Computed values

1. α-Al3Y, -3.6% biaxial strain in the (0001) plane: RPBE mean in-plane stress, positive in tension -4.300 GPa
2. intermetallic AgCuNiSn (space group F-43m), +0.5% biaxial strain in the (001) plane: PBE (remark: doubtful) mean in-plane stress, positive in tension 0.318 GPa
3. high-temperature clinoenstatite (MgSiO3) (space group C2/c), +3% biaxial strain in the (001) plane, other dimensions held: r2SCAN mean in-plane stress, positive in tension 6.411 GPa
4. Cd5Ga3 (space group Pmmm), +1% biaxial strain in the (010) plane: PBEsol mean in-plane stress, positive in tension 0.968 GPa
5. BaSnHf2O6 (barium tin hafnium oxide) (space group Pmm2), +1.6% biaxial strain in the (001) plane: r2SCAN mean in-plane stress, positive in tension 4.690 GPa
6. Pt3NbS6Se2 (space group P2/m), -3% biaxial strain in the (100) plane, other dimensions held: PBE+D3(BJ) mean in-plane stress, positive in tension -5.275 GPa
7. CuLaOSe (space group P4/nmm), +2% biaxial strain in the (110) plane, other dimensions held: PBE (remark: doubtful) mean in-plane stress, positive in tension 2.903 GPa
8. orthorhombic Cu3LaBa2O7, +1.5% biaxial strain in the (001) plane: PBEsol mean in-plane stress, positive in tension 3.872 GPa
9. zinc-blende ZnSe (space group F-43m), +2% biaxial strain in the (111) plane: WC (remark: doubtful) mean in-plane stress, positive in tension 2.422 GPa
10. In2NAs (space group Pmn21), +3.6% biaxial strain in the (001) plane: PBE mean in-plane stress, positive in tension 4.316 GPa
11. intermetallic AuAgSn8 (space group C222), +1.5% biaxial strain in the (001) plane: PBEsol mean in-plane stress, positive in tension 0.931 GPa
12. Ga8Se5S3 (space group P3m1), -4.5% biaxial strain in the (0001) plane, other dimensions held: PBE+D3(BJ) mean in-plane stress, positive in tension -6.936 GPa